Calculated properties

At the r2SCAN level, LaCoNiP<sub>2</sub> [I-4m2] shows a ΔE<sub>f</sub> of -1.04 eV per atom.